Simulation summary

TaWSe4 (P-6m2), -1.5% uniaxial strain along [11-20] by rev-vdW-DF2 → density of states N(E) averaged over approximately E$_F$ ± 0.2 eV 0.418 states/eV per atom